Simulation summary

Crystal & Space group & Case & expt. & Method & Remark & Result \\
\hline
Ag2 I6 Te1 & P$\bar{3}$1m & - & - & rVV10 & doubtful & electron band mass 0.32 mₑ \\
Cr2 Ni1 Pd6(001) surface & Fmmm & 11.6 Å thick & - & PET-OMat-S (machine-learned potential) & not the ground state & surface energy per unit area 1.74 J m⁻² \\
Mg2 N4 Si1 Sn1 & P222$_1$ & neutral missing N atom (next to 1 Si), supercell size: 32 atoms, reference: pure elements & - & SevenNet-0 (machine-learned potential) & - & E$_f$ 2.64 eV \\
Ge2 Sn2 Sr1 & P$\bar{3}$m1 & - & - & r2SCAN & - & computed band gap 0.00 eV \\
Cl6 Cs2 K1 Rh1 & Fm$\bar{3}$m & - & - & HSE06 & - & unit-cell edge length a 10.72 Å; crystal density 3.343 g cm⁻³; ⟨d$_{NN}$⟩ 2.705 Å; smallest interatomic separation 2.346 Å \\
Al1 Cu2 In1 Te4 & I$\bar{4}$ & Ge replacing In, 1 in every 5 substituted & - & PBEsol & - & substitutional energy 1.11 eV \\
Mo3 Si8 Ta3 & Amm2 & - & - & rMS-RPBEl & doubtful: it includes the strain energy of another functional's geometry & formation enthalpy -0.37 eV/atom \\
NbNi2Al & P63/mmc & Ga substituting for Al, 1 in 8 & - & HSEsol & - & density of states N(E) averaged over approximately E$_F$ ± 0.4 eV 0.379 states/eV per atom \\
Sr2Rh3Sb4 & Fmmm & (001) surface, 19.9 Å film & - & r2SCAN & - & ⟨d$_{NN}$⟩ 2.782 Å; extent of the slab's atomic coordinates along the surface normal 17.59 Å; smallest interatomic separation 2.583 Å \\
cobaltite (CoAsS) & - & (010) slab, 11.0 Å thick & - & PBEsol+U & - & computed smallest direct gap 0.358 eV \\
Ir1 Sc1 Y1(001) surface & Pnma & 17.1 Å thick & - & r2SCAN & - & ⟨d$_{NN}$⟩ 2.710 Å; extent of the slab's atomic coordinates along the surface normal 16.19 Å; smallest interatomic separation 2.611 Å \\
S2 Se2 Ta1 W1 & R3m & Cl replacing Se (next to 3 W), 1 in every 8 substituted & - & HSE06+D3(BJ) & doubtful: the average over energy may be far from the value at the Fermi level itself, and can even change the other way & density of states N(E) averaged over approximately E$_F$ ± 0.4 eV 0.238 states/eV per atom \\
Ga2 Se4 Zn1 & P$\bar{4}$2m & Bi replacing Se, 1 in every 16 substituted & undoped Ga2 Se4 Zn1 (phase not stated): band gap = 2.2 eV (298 K, approximate value) & evGW0@r2SCAN & - & computed max. energy gap near E$_F$ 0.833 eV; computed E$_{gap}$ (HOMO-LUMO) 0.833 eV \\
ordered Bi$_2$S$_{0.5}$Te$_{2.5}$ & P1 & Sn replacing Bi (site 4 of 4), 1 in every 12 substituted & - & HSE06+D3(BJ) & doubtful & substitutional energy 0.22 eV \\
Cd4 Na1 P3(11$\bar{2}$0) surface & R$\bar{3}$m & 4.3 Å thick & - & PBEsol & - & electron affinity (EA) 2.89 eV \\
Ba4 Cu1 Ir1 Zn2(11$\bar{2}$0) surface & P$\bar{6}$m2 & 6.6 Å thick & - & HSE06 & doubtful: it includes the strain energy of another functional's geometry & surface energy per unit area 0.50 J m⁻² \\